Calculated properties

When (CH3)2NNH2 adsorbed on Mo(110) with a precoverage of 1.7 C6H6 nm⁻² (supercell area of 1.75 nm²) is calculated with r2SCAN+rVV10//rev-vdW-DF2 (remark: the same calculation in rev-vdW-DF2 missed its lab check on clean surfaces), the surface binding energy of the adsorbate, Eb (negative if bound) is -1.50 eV.

When the band of the bend of OH bonded to two Hf (the highest in wavenumber of 3 such; one mode per cell) at the reacting site before the step O-H* + O-HfCl3* → (O)2HfCl2* + HCl (earlier: HfCl4 binds at O-H and loses Cl as HCl; one surface proton had also moved) on hydroxylated m-HfO2(001) (7.6 μ-OH per nm²) (1.1 nm² surface cell) is calculated with r2SCAN+rVV10 (remark: not checked against measurements), the IR intensity per cell with the field normal to the surface is 0.0 km/mol.

We ran PBEsol on r2SCAN+rVV10 geometries on a shorted capacitor of wurtzite Al0.86B0.14N (0001) between N-ended MoN(0001) electrodes (8 cation planes thick, ordered alloy with zigzag chains of the rarer cation, NiAs-type MoN strained to fit the film, abrupt single-domain model) (remark: the same calculation in HSE06 missed its lab check; the electrode is strained by up to 6.4%; an electrode reconstructed; sensitive to spin) and found that its electron barrier height for polarization directed away from the interface is 3.80 eV, its EC − EF at the interface that the polarisation points towards is 2.44 eV, its hole barrier height for polarization directed away from the interface is 0.49 eV and its hole Schottky barrier height with polarization pointing toward the interface is 1.85 eV.

We ran HSE06-D3(BJ)//r2SCAN+rVV10 with a ωB97M-V cluster correction on the reaction O-H* + InMe3 → O-InMe2* + CH4 (first ligand exchange) on dried amorphous SiO2, with strained, exposed Si and 1.4 free OH per nm² (cell area 1.45 nm²) (remark: not checked against measurements; one patch of a glass that a learned potential made) and found that its E(separated products) − E(separated reactants) is -1.72 eV, its relative energy of the adsorbed product state before desorption (separated reactants = 0) is -1.87 eV and its energy of desorption of the volatile reaction product is 0.15 eV.

When one Cl2 molecule in GeS2 glass (guest in the most stable position of one cell, its centre 3.68 Å from the nearest atom of the empty glass, nearest guest–host pair Cl–S at 2.65 Å) is calculated with r2SCAN on r2SCAN+rVV10 geometries (remark: not checked against measurements; a learned potential made the glass; for the intact gas, which may also react with the glass), the E_sol (vs. free gas, < 0 if bound) is -0.39 eV.

We ran HSE06 on r2SCAN geometries on an O atom (bonded to 4 In; 3.02 Å from the defect) at an O vacancy holding one H (charge +1; as H on metal; the missing O was bonded to 4 In; nearest metals In at 2.2 Å, In at 2.4 Å, In at 2.6 Å, In at 2.7 Å and Ga at 2.9 Å) in amorphous indium gallium oxide with an atomic In:Ga ratio of 3:1 (remark: such values missed their lab check; a learned potential made the glass) and found that its C_Q (e²qQ/h) of ¹⁷O is 3.45 MHz.

We ran r2SCAN ΔSCF on Tc_Zr in monoclinic ZrO2 (charge +3, atom: Zr with 7 O at 2.04 to 2.34 Å, 4.0 Å from the defect) (remark: such values missed their lab check, which had only other elements) and found that its Zr 3d core-level shift relative to the perfect crystal is 0.69 eV, its initial-state component of the zirconium 3d XPS chemical shift, referenced to the defect-free host is 0.71 eV and its final-state contribution to the Zr 3d core-level shift relative to the perfect crystal is -0.02 eV.

When Al(N(CH3)2)2Cl* → Al(N(CH3)2)Cl* + N(CH3)2* on the Al/Ru-terminated RuAl(110) surface is calculated with r2SCAN+rVV10//rev-vdW-DF2 (remark: this method puts whole depositions too far uphill; the slab's lower magnetic state isn't used), the ΔE of reaction with adsorbates at infinite separation is 0.46 eV.

We ran DFT-LDA on polar orthorhombic ZrO2 (space group Pca2_1) with 3.12% of the cations replaced by Y and 1.56% of the anions replaced by Cl (zero stress, single Zr31YO63Cl SQS, single domain, axis 1 ∥ long axis, axis 3 ∥ P (fluorite reference)) (remark: not checked against measurements) and found that its piezo coefficient d33 is -3.7 pm/V, its piezo coefficient d31 is -0.8 pm/V, its piezo coefficient d32 is -2.9 pm/V, its piezo coefficient d15 is -2.2 pm/V, its piezo coefficient d24 is 8.5 pm/V and its clamped-film piezoelectric coefficient d33,f along c is -5.06 pm/V.

When a shorted capacitor of polar (Pca21) ZrO2 (111) between Ru(0001) electrodes (6 cation planes thick, hcp Ru strained to fit the film, abrupt single-domain model, polarization counted from cubic fluorite, with 1 O added for each outermost cation at its top interface, at the bottom electrode) is calculated with r2SCAN+rVV10 (remark: this method missed its lab check; includes any change in the interface's bonding), the ΔφBn on switching P from pointing toward the electrode to pointing away from it is -0.30 eV and the λ_eff is -0.044 Å.

When an ordered monolayer of the carboxylic acid C11H5F17O2 (R-COOH → RCOO* + ½ H2, R = 1H,1H,2H,2H-perfluorodecyl) on clean Rh(111) is calculated with r2SCAN+rVV10 on rev-vdW-DF2 geometries (remark: not checked against measurements; a small difference, which magnifies errors), the differential reaction energy per molecule from 2.30 to 2.68 molecules/nm² (negative = favorable) is -3.2 eV and the differential reaction energy per molecule from 2.68 to 3.22 molecules/nm² (negative = favorable) is -1.4 eV.

When an O atom (bonded to 3 Ga and 1 Zn; to 2 Ga and 1 Zn without the defect; 3.94 Å from the defect) at an O vacancy (charge +2; the missing O was bonded to 2 Ga and 1 Zn; nearest metals Ga at 1.9 Å, Ga at 2.1 Å, Zn at 2.5 Å, Ga at 3.4 Å and Ga at 3.5 Å) in amorphous Ga-Zn oxide (Ga:Zn = 2:1) is calculated with r²SCAN (remark: not checked against measurements; a learned potential made the glass; without the cell's charged background, about 0.2 eV higher per unit of positive charge; with the core hole its sign may differ), the initial-state O 1s core-level binding energy shift relative to the O average in the defect-free film is 0.90 eV and the initial-state ΔBE(O 1s) vs. the same atom without the defect is 0.80 eV.